We ran r²SCAN molecular dynamics on the recoil ejection of Cl from the surface of Si(111), with one H on each top Si atom, then modified (added HCl: 2.6 per nm²) (kick along the outward normal to the Cl atom, which has 1 Cl-Si bond to the surface and is outermost, 1.15 nm² cell at 0 K, one trajectory after a recoil of 3.997 eV) and found that its strongest attractive force pulling the chlorine atom back towards the surface is 2.47 eV/Å, its outward z-displacement of Cl at max. force is 1.52 angstrom, its polar emission angle of Cl₃Si on clearing the surface is 51 °, its E_trans,∥(Cl₃Si) on clearing the surface is 0.11 eV, its internal (rotational + vibrational) kinetic energy of the ejected Cl₃Si as it comes clear is 0.50 eV and its slab kinetic energy as Cl₃Si clears the surface is 0.30 eV.